First-principles data

rev-vdW-DF2 predicts that a substitutional Br atom in the topmost atomic layer of the stepped Mo(321) surface (Br relaxes off the site) has a perpendicular height of bromine measured from the outermost atoms of the clean surface of 1.35 Å, a distance of Br from the ideal lattice position of 2.02 Å, a d_min(Br–Mo) of 2.64 Å, a partial charge on Br from Bader analysis of -0.56 e and a largest shift in a host atom's position of 0.17 Å.